{"formula": "Bi2 Cl7 Tl1", "sg": "P-1, no. 2", "xc": "HSE06", "theoretical band gap Eg [eV]": 4.11}
{"formula": "O7 Pu1 S1 Te1", "sg": "P21/c, no. 14", "xc": "HSE06", "theoretical band gap Eg [eV]": 3.11}
{"formula": "Pt6 Rh5 W1", "sg": "Immm, no. 71", "xc": "r2SCAN", "theoretical band gap Eg [eV]": 0.00}
{"formula": "Ca1 Cu2 S4 Sn1", "sg": "I-42m, no. 121", "xc": "HSE06", "theoretical band gap Eg [eV]": 1.86}
{"formula": "Ru2 Si1 Zn1", "sg": "Fm-3m, no. 225", "xc": "r2SCAN", "theoretical band gap Eg [eV]": 0.00}
{"formula": "Br8 Ga2 K1 Tl1", "sg": "R-3, no. 148", "xc": "HSE06", "theoretical band gap Eg [eV]": 4.91}
{"formula": "Al1 Sb2 Sr1", "sg": "C2/c, no. 15", "xc": "HSE06", "theoretical band gap Eg [eV]": 0.89}
{"formula": "La5 Rh1 Te4", "sg": "I4/mmm, no. 139", "xc": "HSE06", "theoretical band gap Eg [eV]": 0.00}
{"formula": "Au3 Cu3 Pt2", "sg": "Immm, no. 71", "xc": "HSE06", "theoretical band gap Eg [eV]": 0.00}
{"formula": "Au1 Ca1 F6", "sg": "P-1, no. 2", "xc": "HSE06", "theoretical band gap Eg [eV]": 2.52}
{"formula": "Al8 Ir2 W1", "sg": "Immm, no. 71", "xc": "r2SCAN", "theoretical band gap Eg [eV]": 0.00}
{"formula": "C5H4O2N2", "sg": "P21, no. 4", "xc": "HSE06", "theoretical band gap Eg [eV]": 4.32}
{"formula": "alamosite (PbSiO3)", "xc": "HSE06", "theoretical band gap Eg [eV]": 4.23}
{"formula": "ordered BaBr0.5Cl1.5", "sg": "P-4m2, no. 115", "xc": "HSE06", "theoretical band gap Eg [eV]": 6.39}
{"formula": "O6 Pd1 Sr2 Te1", "sg": "C2/m, no. 12", "xc": "HSE06", "theoretical band gap Eg [eV]": 3.22}
{"formula": "Eu2Mo3O12", "sg": "C2/c", "xc": "HSE06", "theoretical band gap Eg [eV]": 3.13}